{"formula": "BTa₄Zn", "sg": "No. 125", "xc": "r²SCAN", "calculated electronic band gap [eV]": 0.0}
{"formula": "BiCu₃Se₄", "sg": "No. 121", "xc": "HSE", "calculated electronic band gap [eV]": 0.0}